Calculated properties

Co₂La₆Pt [P3̄1m] by r2SCAN+rVV10 -> states at the Fermi level 0.91 per eV per atom
GeMnSe₅Sr₂ [Cmc2₁] by r2SCAN+rVV10 -> states at the Fermi level 0.098 per eV per atom
CuHf₄Ir₃ [Pmm2] by DFT (r2SCAN) -> states at the Fermi level 0.54 per eV per atom
La₄NiRh₂ [Fdd2] by DFT (r2SCAN) -> states at the Fermi level 0.64 per eV per atom